Formula, Symmetry, System, Functional, Remark, Result, expt.
Ag3 La1 S3, No. 148, -, r2SCAN, -, compression modulus 59 GPa, -
(01-18) Nb1 W4 surface, No. 166, -, r2SCAN, -, E_vac − EF 4.36 eV, -
Ca1 O8 Sr1 U2, No. 166, -, PBE0, -, theoretical direct gap Eg^dir 4.88 eV; mass per unit volume 7.75 g/cm^3; signed distance to the hull of all other phases (positive above) 1 meV/atom, -
Zr2InC MAX phase, -, -, r2SCAN, -, mass per unit volume 6.98 g/cm^3; signed distance to the hull of all other phases (positive above) -36 meV/atom; atomization energy per atom 6.18 eV/atom; density of states at the Fermi energy 0.26 per eV per atom, density 7.1 g/cm³
Cu2 Hg1 S1 Se3 Si1, No. 8, -, HSE06, -, theoretical direct gap Eg^dir 1.08 eV; theoretical band-gap energy (incl. SOC) 1.04 eV, -
Sb4 Te3, No. 166, -, r2SCAN+rVV10, -, mass per unit volume 6.41 g/cm^3; signed distance to the hull of all other phases (positive above) 2 meV/atom; atomization energy per atom 2.76 eV/atom; density of states at the Fermi energy 0.04 per eV per atom, -
RbNbN2, Pbca, -, r2SCAN, -, ΔEf -1.00 eV/atom, -
(031) Sc3 Se1 surface, No. 62, -, r2SCAN, "on (031), next to Sc", "r2SCAN activation energy for dissociation of adsorbed NH3 0.45 eV; TS energy for NH3 bond scission calculated with the r2SCAN meta-GGA -0.704 eV; adsorption energy ΔE_ads of NH3 dissociated into neighboring fragments, calculated with r2SCAN -3.36 eV", -
famatinite (Cu3SbS4), -, -, PBEsol, -, magnetization M 0.00 μ_B/atom, -
BaSb2B2O7, R32, -, r2SCAN+rVV10, -, volume per atom 13.6 Å³ per atom, -
As3 Mg2 P1 Si2, No. 5, Si on the As site (Si_As), "the study of a defect (r2SCAN, along one configuration coordinate)", -, full width at half-maximum (FWHM) of the defect-related PL band at room temperature 0.26 eV; defect Huang-Rhys factor S 6.1, -
Fe5Ge2, R-3m, -, r2SCAN, -, ΔEf -0.02 eV/atom, -